formula & system & method & remark & result \\
\hline
β-Si₃N₄(0001) with 6.0 surface NH₂ and 6.0 surface NH species per square nanometre & reaction N-Ti(NMe2)3* + NH3 → N-Ti(NH2)(NMe2)2* + HNMe2 (co-reactant's ligand exchange; following N-H* + Ti(NMe2)4 → N-Ti(NMe2)3* + HNMe2; the grafted Ti is bonded to one NH of the surface), slab model with a 1.50 nm² lateral cell & r2SCAN+rVV10 & - & d(H–N) at the TS (bond formed) 1.28 Å; d(Ti–N) at the TS (bond formed) 2.19 Å; d(N–H) at the TS (bond cleaved) 1.29 Å; d(Ti–N) at the TS (bond cleaved) 2.22 Å; lower limit of the transition-state imaginary frequency 1097 cm^-1 \\
SiO₂(101) in the α-cristobalite phase functionalized with Si-H groups at 4.9 nm⁻² & reaction Si-H* + SiMe3(NMe2) → Si-SiMe3* + HNMe2 (SiMe3(NMe2) = (dimethylamino)trimethylsilane), 1.63 nm² of surface per supercell & r2SCAN+rVV10 & - & d_TS(H–N) of the bond formed in the reaction 1.03 Å; Si-Si separation at the saddle point (bond formed in the reaction) 3.11 Å; d_TS(Si–H) of the bond cleaved in the reaction 2.42 Å; TS imaginary frequency (lower bound) 40 cm^-1 \\
clean TiN(100) & reaction benzaldehyde → C7H5O* + H* (by C-H scission, with the H going to the surface's N), 1.16 nm² of surface per supercell & r2SCAN+rVV10 & - & d_TS(H–N) of the bond formed in the reaction 1.24 Å; d_TS(C–H) of the bond cleaved in the reaction 1.49 Å; TS imaginary frequency (lower bound) 1238 cm^-1 \\
aminated monoclinic HfO2(001), with 3.8 bridging NH2 and 3.8 bridging OH per nm² & reaction N-H* + SiMe3(NMe2) → N-SiMe3* + HNMe2 (SiMe3(NMe2) = (dimethylamino)trimethylsilane), 1.06 nm² cell & r2SCAN+rVV10 & the slab has a lower form & d_TS(H–N) of the bond formed in the reaction 1.04 Å; d_TS(Si–N) of the bond formed in the reaction 2.52 Å; d_TS(N–H) of the bond cleaved in the reaction 1.86 Å; d_TS(Si–N) of the bond cleaved in the reaction 1.89 Å; TS imaginary frequency (lower bound) 132 cm^-1; zero-point vibrational energy (ZPVE) correction to the transition-state energy vs separated reactants 0.08 eV \\
hydroxylated m-ZrO₂(1̄11) with 4.5 × 10¹⁴ bridging OH/cm² & reaction O-H* + Mo(NtBu)2(NMe2)2 → O-Mo(NtBu)2(NMe2)* + HNMe2 (Mo(NtBu)2(NMe2)2 = bis(tert-butylimido)bis(dimethylamido)molybdenum), 1.33 nm² of surface per supercell & r2SCAN+rVV10 & - & d_TS(H–N) of the bond formed in the reaction 1.22 Å; d_TS(Mo–O) of the bond formed in the reaction 2.15 Å; d_TS(O–H) of the bond cleaved in the reaction 1.23 Å; d_TS(Mo–N) of the bond cleaved in the reaction 2.13 Å; TS imaginary frequency (lower bound) 428 cm^-1; zero-point vibrational energy (ZPVE) correction to the transition-state energy vs separated reactants 0.09 eV \\